Computed values

ordered Ge₀.₂₅Si₀.₇₅O₂ (#12) (+0.75% biaxial strain parallel to (010)) was studied in rigid-ion Morse (force field), where its energy relative to the unstrained structure equals 1.226 meV atom⁻¹ and its avg. in-plane stress (+ = tension) equals 2.955 GPa.
Within rigid-ion Morse (force field), magnesium chromite (MgCr₂O₄) (#141) (+1% biaxial strain parallel to (001)) (remark: doubtful) is found to have an energy relative to the unstrained structure of 1.406 meV atom⁻¹ and an avg. in-plane stress (+ = tension) of 2.108 GPa.
2H-gallium antimonide (-1.5% axial strain in the [0001] direction) was studied in DFT-PBE, where its energy relative to the unstrained structure equals 2.048 meV atom⁻¹ and its uniaxial stress σ (positive in tension) equals -1.367 GPa.
Within PET-MAD-S 1.6 (machine-learned potential), ordered Sn₀.₁Ge₀.₇Si₀.₂ (#160) (-1% biaxial strain parallel to (0001)) is found to have an energy relative to the unstrained structure of 2.135 meV atom⁻¹ and an avg. in-plane stress (+ = tension) of -1.474 GPa.
defect chalcopyrite CdGa2Te4 (I-4) (-1.5% uniaxial strain along [001]) was studied in SevenNet-0 (machine-learned potential), where its energy relative to the unstrained structure equals 0.475 meV atom⁻¹ and its uniaxial stress σ (positive in tension) equals -0.296 GPa.
Within MACE-MPA-0 (machine-learned potential), GaAl2P3 (I-4m2) (+2% biaxial strain in the (100) plane, other dimensions held) is found to have an energy relative to the unstrained structure of 10.82 meV atom⁻¹ and an avg. in-plane stress (+ = tension) of 4.022 GPa.
Within DFT-PBE, Sc5AlN6 (C2/m) (-0.8% biaxial strain in the (001) plane) is found to have an energy relative to the unstrained structure of 2.037 meV atom⁻¹ and an avg. in-plane stress (+ = tension) of -3.527 GPa.
GaAlYLaO₆ (#146) (+1.5% biaxial strain parallel to (0001)) was studied in SevenNet-0+D3(BJ) (machine-learned potential), where its energy relative to the unstrained structure equals 5.895 meV atom⁻¹ and its avg. in-plane stress (+ = tension) equals 5.600 GPa.
Sb₂STe₂ (#12) (shear strain of +1.5% between the [010] and [100] directions) was studied in PET-OMat-S+D3(BJ) (machine-learned potential), where its energy relative to the unstrained structure equals 0.489 meV atom⁻¹ and its τ_shear equals 0.366 GPa.
Within PET-MAD-S 1.6+D3(BJ) (machine-learned potential), 21R-silicon carbide (shear strain of +2.25% between the [112̄0] and [11̄00] directions) is found to have an energy relative to the unstrained structure of 2.670 meV atom⁻¹ and a τ_shear of 3.834 GPa.
Within PBE+D3, Bi2Te3 (R-3m) (-0.5% biaxial strain in the (0001) plane) is found to have an energy relative to the unstrained structure of 0.366 meV atom⁻¹ and an avg. in-plane stress (+ = tension) of -0.338 GPa.
ordered GaTe₀.₇₅S₀.₂₅ (#156) (-1% biaxial strain parallel to (0001)) was studied in PBE+D3(BJ), where its energy relative to the unstrained structure equals 1.766 meV atom⁻¹ and its avg. in-plane stress (+ = tension) equals -0.940 GPa.
Within MEAM (force field), Ni₄CoMn₃ (#65) (+1.6% biaxial strain parallel to (001)) (remark: doubtful: it relaxed to a cell whose proportions differ from the given one's by over 8%) is found to have an energy relative to the unstrained structure of 5.317 meV atom⁻¹ and an avg. in-plane stress (+ = tension) of 4.551 GPa.
Within CHGNet 0.3.0 (machine-learned potential), La2ZnTiO6 (R-3) (-3% biaxial strain in the (0001) plane) is found to have an energy relative to the unstrained structure of 18.68 meV atom⁻¹ and an avg. in-plane stress (+ = tension) of -8.358 GPa.
Within DFT-PBEsol, La-123 (Ba₂LaCu₃O₇) (#47) (-2% biaxial strain parallel to (001)) (remark: doubtful) is found to have an energy relative to the unstrained structure of 10.60 meV atom⁻¹ and an avg. in-plane stress (+ = tension) of -6.088 GPa.
ZrMgLi₂O₄ (#119) (+0.8% axial strain in the [001] direction) was studied in DFT-PBEsol, where its energy relative to the unstrained structure equals 0.188 meV atom⁻¹ and its uniaxial stress σ (positive in tension) equals 0.705 GPa.